crystal	space group	case	theory	theoretical energy gap [eV]	observed
F6 Pd1 Sr1	R3̄m	-	r2SCAN0	5.22	-
C₁₆H₆N₄O₄	P2₁	-	HSE06+D3(BJ)	2.10	-
ordered Sn₁.₇₅Si₀.₂₅C	P3m1	-	HSE06	0.00	-
In2 Se4 Zn1	-	nanosheet, cell parameters taken from ZnIn₂S₄	HSE06+D3(BJ)	0.00	-
O1 Ti6	P3̄1c	(0001) in-plane biaxial strain of +2%	PBEsol+DMFT	0.00	-
Al1 Fe3	I4/mmm	-3% biaxial strain parallel to (001), zero out-of-plane strain	OFR2	0.00	unstrained Al1 Fe3 (Fm-3m): band gap 0 eV (metallic, no gap)
NbW5Mo	Fmm2	+0.75% biaxial strain in the (001) plane	HSE06	0.00	-
Mo1 S4 Sr1	I4₁/amd	+4.5% biaxial strain parallel to (001), zero out-of-plane strain	HSE06	2.03	-
Cd6 Cu1	R3̄	-	PBEsol+SOC	0.00	-
MoC	P-6m2	on the lattice of VC	PBEsol+SOC	0.00	unstrained MoC (phase not stated): band gap 0 eV (a metal, no gap)
Br8 C10 N2	P2₁/c	-	DD-r2SCANH	4.50	-
Ti4O5	I4/m	+2% biaxial strain in the (100) plane	HSE06	0.00	-